DFT (PBE) gives NiAs-type ScTe(10-10) [P63/mmc, #194] (7.0 Å film) a workfunction of 3.75 eV.
DFT-LDA predicts that FeNiSi2(010) [Pmn21, #31] (10.6 Å film) (remark: doubtful) has a workfunction of 4.95 eV.